Calculated properties

We ran r²SCAN on YMgPdCu (F-43m) and found that its perceptual lightness L* is 81, its CIELAB a* is 6, its CIELAB b* (+ yellow, − blue) is 32 and its chroma (C*ab) is 33.

We ran r2SCAN+rVV10 on La3PSe2 (Immm) and found that its average volume of lanthanum atoms by Bader partitioning is 23.1 Å3, its average volume of phosphorus atoms by Bader partitioning is 32.6 Å3 and its average volume of selenium atoms by Bader partitioning is 33.0 Å3.

When Ti3TaMo8 (Immm) is calculated with r²SCAN, the Drude plasma frequency is 5.73 eV, the vF,rms is 5.63 ×10⁵ m/s, the ρ·λ is 8.98 ×10⁻¹⁶ Ω m², the lowest plasma frequency ωp is 4.35 eV, the maximum plasma frequency is 6.53 eV and the ρ × λ (best axis) is 7.03 ×10⁻¹⁶ Ω m².

When ZrPdCuIn (F-43m) is calculated with r²SCAN, the Drude plasma frequency is 3.93 eV, the vF,rms is 5.31 ×10⁵ m/s and the ρ·λ is 17.5 ×10⁻¹⁶ Ω m².

We ran r²SCAN on Sc4MgGa3 (R-3m) and found that its optical dielectric constant (real part, 633 nm) is 0.90 and its dielectric loss factor ε″ at 633 nm wavelength is 28.

We ran r2SCAN+rVV10 on UTeBr (Pmmn) and found that its theoretical electronic band gap is 0.66 eV.

We ran r²SCAN on Ca8Mg2Au (C2/m) and found that its electric field gradient Vzz at Mg is -0.50 ×10²¹ V/m², its ηQ(Mg) is 0.32, its abs(CQ) for Mg is 2.38 MHz and its maximum magnesium nuclear quadrupole resonance (NQR) frequency is 0.701 MHz.

We ran r²SCAN on Mn2NbAl (P4/mmm) and found that its average volume of manganese atoms by Bader partitioning is 15.3 Å3, its average volume of niobium atoms by Bader partitioning is 16.0 Å3 and its average volume of aluminum atoms by Bader partitioning is 12.7 Å3.

When Ra2Ge (Pnma) is calculated with r²SCAN, the electric field gradient Vzz at Ge is 1.10 ×10²¹ V/m², the ηQ(Ge) is 0.27, the abs(CQ) for Ge is 5.20 MHz and the maximum germanium nuclear quadrupole resonance (NQR) frequency is 0.862 MHz.

When K2NaCeCl6 (P21/c) is calculated with r2SCAN+U, the average volume of potassium atoms by Bader partitioning is 22.2 Å3, the average volume of sodium atoms by Bader partitioning is 9.3 Å3, the average volume of cerium atoms by Bader partitioning is 19.9 Å3 and the average volume of chlorine atoms by Bader partitioning is 36.9 Å3.

When Pt2AuAl (P4/mmm) is calculated with r²SCAN, the nearest-neighbour Pt–Al distance is 2.58 Å and the closest Au–Au contact distance is 2.88 Å.

When Hf3Au2Zn4 (C2/m) is calculated with r²SCAN, the Hf 5d partial density of states at the Fermi level per eV per Hf atom is 1.32, the Au 5d partial density of states at the Fermi level per eV per Au atom is 0.11 and the Zn 3d partial density of states at the Fermi level per eV per Zn atom is 0.017.

We ran r²SCAN on Ta4AlP (P4/mcc) and found that its formation enthalpy is -0.49 eV atom⁻¹.

When ScIrGa (Pnma) is calculated with r²SCAN, the electric field gradient Vzz at Sc is 1.50 ×10²¹ V/m², the ηQ(Sc) is 0.33, the abs(CQ) for Sc is 7.95 MHz, the maximum scandium nuclear quadrupole resonance (NQR) frequency is 1.69 MHz, the electric field gradient Vzz at Ga is 6.13 ×10²¹ V/m² and the ηQ(Ga) is 0.61.

We ran r2SCAN+rVV10 on C8H9CuN5O3S (P-1) and found that its nearest-neighbour N–H distance is 1.01 Å, its nearest-neighbour C–H distance is 1.08 Å, its nearest-neighbour O–N distance is 1.23 Å, its nearest-neighbour C–N distance is 1.30 Å, its nearest-neighbour C–S distance is 1.76 Å and its nearest-neighbour Cu–N distance is 1.96 Å.

We ran r²SCAN on RbSnH3 (Pnma) and found that its n(H 1s) per atom summed over filled states is 1.2 and its VBM-referenced center of mass of the occupied H 1s partial DOS is -3.30 eV.

We ran r2SCAN shifted to the HSE06 gap on Ag2B2SeS3 (C2) and found that its static refractive index n(0) is 2.67, its electronic dielectric constant is 7.11, its real part of the complex refractive index at 589 nm is 2.83, its Δn (long-wavelength limit) is 0.187, its optical anisotropy Δn (589 nm) is 0.231 and its Abbe number is 13.

When La2Pt6Si (C2/m) is calculated with r²SCAN, the absorption cross section per unit volume of a small sphere in water from 400 to 700 nm is 15 μm²/μm³ and the absorption cross section per unit volume of a small sphere in water from 700 to 1350 nm is 3.8 μm²/μm³.

We ran r2SCAN+U on monoclinic BiMnO3 (C2/c) and found that its depth of the opposite-spin VBM below the overall VBM is 1.39 eV and its energy separation between the spin-up and spin-down conduction band minima is 1.61 eV.

When Cs2TiW3O12 (R-3m) is calculated with r²SCAN, the formation energy relative to the convex hull is 0.0 meV/atom, the energy of cohesion is 6.12 eV atom⁻¹, the theoretical density is 6.48 g/cm³ and the formation energy with SOC is -2.556 eV atom⁻¹.

When C17H19ClN2Ti (P-1) is calculated with r2SCAN+rVV10, the formation enthalpy is -0.17 eV atom⁻¹.

We ran r²SCAN on ScV2Pd9 (P4/mmm) and found that its formation enthalpy is -0.47 eV atom⁻¹.

We ran r2SCAN+rVV10 on RbTaOBr2Cl2 (C2) and found that its CBM effective mass is 2.50 m_e.

When Hf2Zn3In3 (Pmmm) is calculated with r²SCAN, the ρλ along the worst axis is 20.3 ×10⁻¹⁶ Ω m².